DFT results

crystal	space group	case	method	remark	result	lab value
tetragonal CaLa₂GeO	P4/mmm	-	DFT (PBEsol)	without LO-TO splitting	highest Γ-point phonon frequency 397 cm-1	-
trigonal SrLaAl₂Si₂	P3̄m1	-	r2SCAN meta-GGA	-	D_calc 3.880 g cm⁻³; ⟨d_NN⟩ 2.747 Å; a-axis lattice constant 4.231 Å; c 9.292 Å; mean Sr-site bond distance (CN = 12) 3.410 Å	-
monoclinic ScBiSb₂Se₂Te₄	Pm	+1.5% biaxial strain in the (010) plane, other dimensions held	PET-MAD-S 1.6+D3(BJ) (machine-learned potential)	without LO-TO splitting	highest Γ-point phonon frequency 225 cm-1	-
tetragonal ordered Cs₁.₅K₀.₅PtH₂	P4̄m2	-	r2SCAN+D3(BJ)-ATM	without LO-TO splitting	highest Γ-point phonon frequency 2016 cm-1	-
tetragonal Cd₂SiS₄	I4̄2m	-	r2SCAN meta-GGA	-	ΔH_f -0.82 eV per atom	-
rhombohedral SnGeBi₂Te₅	R3m	-	vdW-DF3-opt1	-	theoretical lowest direct band-gap energy E_dir 0.418 eV	-
rhombohedral RbAgBr₂	R3̄m	-	HSE06 hybrid DFT	-	theoretical E_g 3.55 eV	-
orthorhombic NbPt	Amm2	+1% uniaxial strain along [001], other dimensions held	r2SCAN meta-GGA	-	near-Fermi-level density of states (DOS, window half-width ≈ 0.2 eV) 0.849 states/eV per atom	-
NbSnS2Se2	P-3m1	-2.4% biaxial strain in the (0001) plane	PBEsol+DMFT	-	largest local d moment surviving at long times in the paramagnet 0.182 μB; maximum short-time (τ = 0) d-shell moment 1.710 μB; quasiparticle mass enhancement 1.134	-
xenotime-type scandium arsenate	-	-	r2SCAN0	-	theoretical lowest direct band-gap energy E_dir 7.133 eV	-
trigonal Cd₂Zn₄S₃Se₃	P3m1	+1% biaxial strain in the (10-10) plane	r2SCAN meta-GGA	-	theoretical lowest direct band-gap energy E_dir 1.093 eV	-
monoclinic TiNbSi₂	C2/m	-	DFT (PBEsol)	-	ΔH_f -0.51 eV per atom	-
rhombohedral cesium hexafluoroosmate(V) (CsOsF₆)	R3̄m	+3.6% shear strain between [1-100] and [11-20]	SOGGA	-	net magnetic moment μ 0.38 Bohr magnetons per atom	-
trigonal WSTe	P3̄m1	on the lattice of HfSTe	r2SCAN+rVV10	-	near-Fermi-level density of states (DOS, window half-width ≈ 0.2 eV) 0.493 states/eV per atom	-
tetragonal IrCu₈	I4/mmm	+1.5% uniaxial strain along [110]	PET-MAD-S 1.6 (machine-learned potential)	without LO-TO splitting	highest Γ-point phonon frequency 229 cm-1	-
rhombohedral TlAsS₂	R3m	-	r2SCAN+SOC	-	ΔH_f -0.19 eV per atom	-
tetragonal zirconium silicate (ZrSiO₄)	I4₁/amd	+1.5% biaxial strain in the (110) plane	M11-L	-	theoretical lowest direct band-gap energy E_dir 5.165 eV	-
orthorhombic ordered Sc₀.₆In₀.₂Al₀.₂N	Imm2	-	DFT (PBEsol)	-	lowest optical-branch frequency at the BZ center (negative for an imaginary mode) -77.60 cm-1	-
monoclinic ordered YHf₀.₇₅Zr₀.₂₅Bi	C2/m	-	HISS	-	near-Fermi-level density of states (DOS, window half-width ≈ 0.4 eV) 0.730 states/eV per atom	-
NaLi3Br4	Pm-3m	-	DFT (PBEsol)	-	mean atomic volume 21.6 Å³/atom	-
cubic PdAl₂	Fm3̄m	-	DFT-LDA	-	ΔH_f -0.66 eV per atom	-
trigonal KNaTeBr₆	P312	+1% uniaxial strain along [11-20]	DFT (PBEsol)	-	E_strained − E_unstrained 0.083 meV atom⁻¹; uniaxial stress σ (positive in tension) 0.077 GPa	-
trigonal SnPtS₂Se₂	P3̄m1	+2% biaxial strain in the (0001) plane	r2SCAN+D3(BJ)	-	E_strained − E_unstrained 8.638 meV atom⁻¹; mean in-plane stress (negative in compression) 3.020 GPa	-
cubic titanium dioxide (TiO₂)	Fd3̄m	-	DFT (PBEsol)	without LO-TO splitting	highest Γ-point phonon frequency 636 cm-1	TiO2 (rutile, P42/mnm): highest zone-centre phonon 826 cm⁻¹ (single crystal, B2g mode)